Computed values

Calculations on the gas-phase abstraction Sc(Me-amd)3 + CH3 → Sc(CH3NC(CH2)NCH3)(Me-amd)2 + CH4 (Me-amd: N,N'-dimethylacetamidinate) with transition-state theory with Eckart tunneling on PW6B95-D3(BJ)//ωB97X-D3(BJ) (remark: not checked against measurements) yield a log₁₀[k∞(100 °C)/(cm³ molec⁻¹ s⁻¹)] of -17.1, a log₁₀[k∞(200 °C)/(cm³ molec⁻¹ s⁻¹)] of -16.4, a log₁₀[k∞(300 °C)/(cm³ molec⁻¹ s⁻¹)] of -15.9 and a log₁₀[k∞(400 °C)/(cm³ molec⁻¹ s⁻¹)] of -15.5.
With BEEF-vdW on rescaled rev-vdW-DF2 geometries, we obtain for a layer of atomic F on the Si-terminated C49-TiSi2(021) surface (axes a < c < b, 4.9 F atoms/nm²) (remark: the same calculation in rev-vdW-DF2 missed its lab check on pure metals; the real surface would probably be partly covered by its own adatoms) an integral adsorption energy per F atom relative to gaseous HF − ½ H2, negative if exothermic of -1.26 eV.
With HSE06 ΔSCF on r2SCAN+rVV10 geometries, we obtain for a C atom (in C2H7NSi; bonded to 3 H and N; one of 2 alike) of the adsorbed product of the step O-H* + O-SiH(NMe2)2* → (O)2SiH(NMe2)* + HNMe2 (earlier: SiH(NMe2)3 binds at O-H and loses NMe2 as HNMe2) on a-InGaZnO4 (6.9 OH/nm²) (surface concentration Γ = 0.86 nm⁻²) (remark: not checked against measurements; one small patch, and a learned potential made the glass; the surface is metastable, as it has a lower form; the product may have lower forms) a C 1s core-level shift relative to C bonded to 3 H and N in gas-phase SiH(NMe2)3 of -0.63 eV.
With r2SCAN molecular dynamics, we obtain for the recoil ejection of S from the surface of (0001)-oriented ruthenium with 1.3 × 10¹⁴ sulfur atoms/cm² added to its bare surface (PKA: outermost S with 3 S–Ru bonds to the surface, direction: outward normal, cell: 0.76 nm², temperature: 0 K) (remark: not checked against measurements) an outward kinetic energy of escaped sulfur (estimated, 6.482 eV recoil) of 0.20 eV and an outward kinetic energy of escaped sulfur (estimated, 8.785 eV recoil) of 2.58 eV.
With harmonic transition-state theory on r2SCAN+rVV10//rev-vdW-DF2, we obtain for the surface reaction Rh(hfac)(CO)2* -> Rh(CF3C(O)CC(CF3)O)(CO)2* + H* over the (111) facet of Rh precovered with 10.2 Si per nm² (1.57 nm² cell, hfac: hexafluoroacetylacetonate) (remark: the same calculation in rev-vdW-DF2 missed its lab check on clean surfaces' barriers; the surface itself rearranges; the barrier may be too high, as the path starts above the reactants' lowest state; the slab's lower magnetic state isn't used; may be too fast, as any rise to the separated fragments isn't counted) a log10 of the rate constant of the forward reaction in s⁻¹ at 200 °C of 6.6, a log10 of the rate constant of the forward reaction in s⁻¹ at 300 °C of 7.7 and a log10 of the rate constant of the forward reaction in s⁻¹ at 400 °C of 8.5.
Calculations on the surface reaction SiH2I2_ads → SiHI2_ads + H_ads on NiSi(010) terminated by both Ni and Si atoms (axis convention b < a < c) with rev-vdW-DF2 (remark: the barrier may be far too high, as the path may not begin at the reactant's lowest pose) yield an E_ZPE(TS) − E_ZPE(IS) of -0.08 eV.
Calculations on a t-HfO2 (001) slab in vacuum (P42/nmc, 2 cation layers) (2 adsorbed H2O per face per 25 Å² surface unit cell, indices based on a 3.6 × 3.6 × 5.2 Å unit cell) with r2SCAN+rVV10 (remark: this method missed its lab check; it may have no barrier to the lower form; the bare film was held to its symmetry; only metastable) yield an average adsorption energy E_ads per H2O molecule, referenced to the clean slab (negative if favourable) of -1.288 eV.
Calculations on an O vacancy with added 2 H near the interface of HfO2/SiO2 on Si(001) (0.1 Å into the amorphous SiO2 from interface 1, the upper (001) face of Si against SiO2) with HISS (remark: one site in one model; shallow levels aren't counted) yield a stable charge q for EV ≤ EF ≤ EC of Si of 0.00 e.
With HSE06 on r2SCAN geometries, we obtain for an O atom (bonded to 3 In and 1 Ga; 2.72 Å from the defect) at interstitial H (charge +1; as a hydroxyl; nearest metals Ga at 2.5 Å, Zn at 2.6 Å, Zn at 2.8 Å, In at 2.9 Å and In at 2.9 Å) in amorphous oxide with a metal composition of In:Ga:Zn = 2:3:1 (remark: such values missed their lab check; a learned potential made the glass) a ¹⁷O quadrupole coupling constant (C_Q) of 0.74 MHz.
With LAK with a full core hole on r2SCAN geometries, we obtain for an O atom (neighbours Ga at 1.88 Å (which has 4 O), Ga at 1.91 Å (4 O), Zn at 1.93 Å (3 O); 2.98 Å from the defect) at an O vacancy (charge +2; the missing O was bonded to 2 Ga and 1 Zn; nearest metals Zn at 2.6 Å, Zn at 3.0 Å, Ga at 3.1 Å, Ga at 3.2 Å and Ga at 3.6 Å) in gallium zinc oxide (amorphous, 2 Ga per 1 Zn) (broadened by 1 eV, energy scale aligned to the experimental peak of ZnO) (remark: not checked against measurements; a learned potential made the glass) a X-ray absorption cross-section σ at O K-edge peak 1 of 3 of 1.54 Mb, an O K-edge absorption cross section at the 2nd of 3 peaks of 0.82 Mb and an O K-edge absorption cross section at the 3rd of 3 peaks of 0.45 Mb.
Calculations on the reaction Cu(hfac)(cod)* → Cu(hfac)* + cod* on Al-terminated θ-CuAl2(001) precovered with 15.9 Al per nm² (1.83 nm² cell, cod: 1,5-cyclooctadiene, hfac: hexafluoroacetylacetonate) with rev-vdW-DF2 (remark: the saddle has no imaginary mode on a rigid slab; the surface itself rearranges) yield a Cu–C distance in the transition state, breaking bond of 2.45 Å, a net QTAIM charge on the adsorbate in the transition state of -2.44 e and an E_ZPE(TS) − E_ZPE(IS) of -0.01 eV.
With PBEsol, we obtain for As_Si at the coincidence-site-lattice interface between Si-terminated NiSi2(111) and O-terminated α-quartz SiO2(0001) (solute coverage 1 atom per 0.88 nm², 7:4 coincidence cell, 19.1° rotation, SiO2 strained 2.4% and 2.4%) (remark: the same calculation in r2SCAN missed its lab check; an idealized interface, with no sites tried inside the SiO2; the partner has distorted; the conductor would break within itself first; the bare oxygen-rich face may have a lower form) a ΔW_sep per solute atom (Rice-Wang), solute on the NiSi2 fracture surface, negative for embrittlement of -0.68 eV.
With r2SCAN, we obtain for missing O atom with 2 F atoms added, near the boundary of monoclinic HfO2(001) on amorphous SiO2 (at a depth of 5.9 Å in monoclinic HfO2 from interface 1) (remark: one site in one model; its depth differs with its charge; the same calculation in HSE06 missed its lab check) an Et − EV (+1/0, m-HfO2) of 0.67 eV.
With r2SCAN+rVV10, we obtain for the fluorinated monoclinic ZrO2(001) surface bearing 7.5 bridging F/nm², after 5.6 O/nm² were each substituted by 2 F (surface unit cell of 1.07 nm²) a nbb,broken per simulation cell of 0.
Calculations on the N dopant at the O site of amorphous In-Ga-O with cation ratio In:Ga = 1:5 (averaged over 8 sites with 3 Ga around the substituted O) with HSE06 (remark: a learned potential made the glass; not checked against measurements, and a related check on crystals missed; a single hole may be bound too weakly) yield a correlation energy U of 0.13 eV.
Calculations on an In atom (bonded to 6 O; to 5 O without the defect; 3.92 Å from the defect) at an O vacancy holding two H (charge 0; as two H on metals; the missing O was bonded to 1 In and 2 Zn; nearest metals Zn at 1.9 Å, In at 2.1 Å, Zn at 2.1 Å, Zn at 2.8 Å and Zn at 3.0 Å) in amorphous In-Ga-Zn oxide (In:Ga:Zn = 5:1:6) with r2SCAN (remark: not checked against measurements; a learned potential made the glass; includes a lasting rearrangement of the glass; with the core hole its sign may differ) yield an In 1s binding energy shift in the initial-state approximation, relative to the In mean in the pristine film of 0.06 eV and an initial-state In 1s core-level binding energy shift relative to the same atom in the defect-free structure of -0.32 eV.
Calculations on the recoil ejection of AlF from the surface of rearranged form of amorphous Al2O3 with OH, then modified (OH replaced by F: 5.4 per nm²) (kick along the outward normal to the group AlF as a whole, which has 2 Al-O and 2 Al-F bonds to the surface and whose Al lies 1.39 Å below the highest atom, 1.11 nm² cell at 0 K, one trajectory after a recoil of 12.31 eV, the departing fragment being the kicked atoms with any ligands that hung on them, less any that have broken away) with r2SCAN molecular dynamics (remark: a learned potential made the glass) yield a vertical rise of the escaping fragment at 103.99 fs of 3.51 Å and a vertical rise of the escaping fragment at 139.99 fs of 4.02 Å.
With HSE06 ΔSCF, we obtain for a C atom (bonded to 4 Si at 1.85 to 1.91 Å; 3.1 Å from the defect's centre; 6.8 Å into the 4H-SiC from the other interface) at Si on C's site (charge +1; spin moment 1 μB; 6.9 Å into the 4H-SiC from the interface) in a stack of SiO2/4H-SiC(11-20) stack (remark: atoms' shifts narrowly missed their lab check; one small model of the interface; the mean of any spin-split line) a shift in the carbon 1s core-electron binding energy from its mean inside the pristine 4H-SiC of 0.58 eV.
With HSE06, we obtain for a pair made of a substitutional zinc impurity at the gallium site and a substitutional iron impurity at the gallium site in β-gallia in C2/m (charge +1, spin 3/2, on the Ga site with 4 O at a mean 1.84 Å and the Ga site with 6 O at a mean 2.00 Å, about C1 symmetry, nucleus: O with 1 Fe at 1.90 Å and 3 Ga at 1.92 to 2.17 Å, 1.9 Å from the atom with the most spin) (remark: the ground state is unsure) a Fermi contact hyperfine coupling a_iso of ¹⁷O of -2.15 MHz, an anisotropic ¹⁷O hyperfine coupling constant b (A∥ = a + 2b) of 5.01 MHz, an e²qQ/h for ¹⁷O of -5.46 MHz, a quadrupole asymmetry parameter of 0.67, a N↑ − N↓ in the atom's Voronoi cell of -0.073 electrons and a site-projected net spin of p character (PAW sphere) of -0.068 electrons.
Calculations on a pair made of substitutional oxygen and substitutional nitrogen in cubic diamond (carbon) (defect charge 0, Cs point symmetry) with RPBE at r2SCAN's lattice yield an average O–C bond length over 2 bonds to the defect O of 1.411 Å and an average N–C bond length over 3 bonds to the defect N of 1.451 Å.
Calculations on H on O's site in α-quartz GeO2 in P3121 with DD-RSH-CAM (remark: a charge may not be stable; the host's gap may be too wide; this method missed its lab check) yield a (+1/0) defect level below the bottom of the conduction band of 1.95 eV and a (0/-1) defect level below the bottom of the conduction band of 1.81 eV.
Calculations on an O atom (neighbours In at 2.07 Å (which has 5 O), In at 2.10 Å (6 O), In at 2.17 Å (6 O), In at 2.38 Å (6 O)) in indium zinc oxide (amorphous, 5 In per 1 Zn) (pristine, quenched model 4, 1 eV broadening, energies calibrated against the measured ZnO peak) with LAK with a full core hole on r2SCAN geometries (remark: not checked against measurements; a learned potential made the glass) yield a X-ray absorption cross-section σ at O K-edge peak 1 of 3 of 0.94 Mb, an O K-edge absorption cross section at the 2nd of 3 peaks of 0.72 Mb and an O K-edge absorption cross section at the 3rd of 3 peaks of 0.73 Mb.
With r2SCAN molecular dynamics, we obtain for one impact of a neutral 35 eV Ar atom on bare Mo(110) (incident along the normal, aimed at a point 0.1 Å from the middle of the widest gap between the top atoms, on a line that passes 1.56 Å from Mo at the top and 1.72 Å from Mo at the top, slab at 0 K) (remark: one trajectory, not a mean) a final Ek(remaining atoms) at t = 432 fs of 7.66 eV, a potential-energy increase ΔEp in the final frame, at 432 fs of 13.00 eV and an energy transferred to the surrounding solid, modelled by damping, over the full 432 fs trajectory of 10.32 eV.
Calculations on S-substituted cubic BN (F-43m) ([S] = 5.3×10²¹ cm⁻³, 6.25% of N sites) (periodically doped with neutral impurities, r2SCAN cell parameters from before doping, excluding SOC) with TASK on r2SCAN geometries (remark: the same calculation in HSE06 missed its lab check) yield an optical effective mass of the undoped host in the rigid-band approximation at the same electron concentration of 0.456 m_0 and a rigid-band unscreened plasma energy of the pristine host at equal electron density of 4.01 eV.